## Nb$_2$O$_3$ (diniobium trioxide) (C2/c), (100) slab, 8.2 Å film
SevenNet-l3i5 (machine-learned potential) results
E$_{surf}$: 1.0 J m-2